Task: estimate the DFT-HSE06 result for orthorhombic ordered Cs0.5K0.5CdF3 (space group Pmc21, no. 26).
Answer: computed band-gap energy 5.38 eV

Q: What does r2SCAN+U give for trigonal Mn2F3 (space group P-3m1, no. 164)?
A: The ΔEf is -2.45 eV atom⁻¹.